HSE06 hybrid DFT predicts that rhombohedral perovskite BiAlO₃ has a theoretical E_g^dir of 4.215 eV and a harmonic average of the effective mass of holes over crystal directions of 1.865 m₀. HSE06 hybrid DFT gives La₂MnIr₄As₃ (space group P4̄m2) (remark: not the ground state; doubtful: it includes the strain energy of another functional's geometry) a heat of formation of -0.9 eV per atom.